Simulation summary

Formula  Symmetry  Case  Theory  Remark  Result
TaV₃Pt₈Ni₄  I222  -  N12  doubtful: it includes the strain energy of another functional's geometry  mixing enthalpy with respect to I4̄m2 TaPt₂Ni and I4̄m2 VPt₂Ni 6.418 meV atom⁻¹
MgAl₆HfN₈  C2/m  gallium atom occupying an aluminum lattice site (site 1 of 3), 1 in 12  BEEF-vdW  -  substitution energy E_sub 2.67 eV
VTaMo2O10  P4mm  Nb substituting for Mo, 1 in 4  HSE12  -  net spin magnetic moment per cell 2.998 Bohr magnetons; largest local spin magnetic moment μ_spin 0.836 Bohr magnetons
ordered TaSe₀.₇₅S₁.₂₅  Cm  -  r2SCAN+D3(BJ)  -  DOS within ~0.4 eV of E_F 0.473 states/eV per atom
Hf₂TaRu  P4/mmm  scandium atom occupying a hafnium lattice site, 1 in 16  r2SCAN  -  substitution energy E_sub 0.26 eV
Zr₂PdCu₃In₂  P4̄m2  neutral zirconium-on-indium antisite, 32-atom cell, from the pure elements  HSE06  doubtful: it includes the strain energy of another functional's geometry  formation energy E_f 1.55 eV
Fr2GeAs2  C2/c  -  r2SCAN  -  calculated max. energy gap near E_F 1.000 eV; calculated gap between the highest occupied and lowest unoccupied levels 1.000 eV
K₃ScTa₂O₉  P3̄m1  tungsten atom occupying a tantalum lattice site, 1 in 6  r2SCAN  -  lattice parameter along the a axis 5.716 Å; c-axis lattice parameter 7.017 Å; average of the 6 shortest interatomic distances from the doping site 1.929 Å; relative change in volume per atom -0.788 %
Rh₂AsBi(100) surface  P2₁/c  7.6 Å film  r2SCAN  -  surface energy γ 0.63 J m-2
TiTaMoRh(110) surface  F4̄3m  4.4 Å film  PBEsol  -  DOS within ~0.2 eV of E_F 0.759 states/eV per atom
Hf₂TiInN  P4/mmm  tungsten atom occupying a titanium lattice site, 1 in 6  PBEsol  -  calculated gap between the highest occupied and lowest unoccupied levels 0.000 eV
ordered Hf₀.₅Zr₀.₅S₀.₅Se₁.₅  Cm  two-dimensional (2D) nanosheet, 1 layer  rev-vdW-DF2  -  electron affinity χ 5.36 eV
InSb3SeSTe4  Pm  -  HSE06+D3  -  mean interatomic distance between sulfur and its 3 nearest neighbouring atoms 2.658 Å; mean interatomic distance between selenium and its 3 nearest neighbouring atoms 2.757 Å
ordered Cs₀.₇₅Rb₀.₂₅SrSb  I4mm  -  PBEsol  -  cell volume per atom 45.7 Å3/atom
ordered SrTe₀.₅Se₂.₅  Cmm2  -  HSE06+BSE  -  median optical excitation energy 4.367 eV
MgAl₂GeN₄  Pm  neutral magnesium-on-germanium antisite, 32-atom cell  DD-PBE0  -  calculated max. energy gap near E_F 2.925 eV; calculated gap between the highest occupied and lowest unoccupied levels 0.747 eV; net spin magnetic moment per cell 2 Bohr magnetons; largest local spin magnetic moment μ_spin 0.840 Bohr magnetons
Ag₃SO₄F  P4̄3m  sodium atom occupying a silver lattice site, 1 in 12  HSE06  -  substitution energy E_sub -3.33 eV
rock-salt MgSe  Fm-3m  Cd substituting for Mg, 1 in 27  r2SCAN  -  lattice parameter along the a axis 5.483 Å; average of the 6 shortest interatomic distances from the doping site 2.792 Å; relative change in volume per atom 0.536 %
SrPt₂InSb(010) surface  P2₁/m  6.8 Å film  HSE06  -  calculated band-gap energy 0.00 eV
CsGaBiH  P3m1  neutral cesium vacancy, 36-atom cell  r2SCAN  -  average outward breathing displacement of the defect's nearest neighbours -0.307 Å; largest displacement of a host atom 0.355 Å
Ca₂Pd₂Ga(100) surface  C2/c  9.5 Å film  PBEsol  -  calculated band-gap energy 0.00 eV
Sc₆Ru₅Co(001) surface  Immm  20.0 Å film  HSE06  -  vacuum work function 4.10 eV
Sr₂Au₃Al₆  P6̄2m  -  PBEsol  -  minimum optical phonon frequency ω_min at the Γ point (imaginary modes negative) 65.44 cm⁻¹
FeCo₃  Pm3̄m  -  PBEsol  -  calculated band-gap energy 0.00 eV
CrRh₃  P6₃/mmc  -  PET-OMat-S (machine-learned potential)  -  cell volume per atom 13.4 Å3/atom
ordered Sr₀.₅Ca₀.₅Au₂Al  C2/m  -  LDA  -  DOS within ~0.4 eV of E_F 0.431 states/eV per atom
VNbO₄  Cm  neutral vanadium-on-niobium antisite (site 2 of 2), 36-atom cell, from the pure elements  HSE06  doubtful: it includes the strain energy of another functional's geometry  formation energy E_f 0.05 eV
Ti₇Sn₄  C2/m  bismuth atom occupying a tin lattice site (10-fold site), 1 in 12  PBEsol  -  DOS within ~0.4 eV of E_F 1.025 states/eV per atom
ZrTaRu(110) surface  I4mm  11.3 Å film  PBEsol  -  vacuum work function 4.10 eV
CuCdAlS₃(010) surface  Cm  5.7 Å film  HISS  -  IP 6.38 eV
ordered W₀.₅Mo₀.₅GeSi(110) surface  P4/mmm  6.9 Å film  HSE12s+SOC  -  calculated band-gap energy 0.00 eV
B2 VRu  Pm-3m  Hf substituting for Ru, 12.5% Hf  HSE06  -  DOS within ~0.4 eV of E_F 0.945 states/eV per atom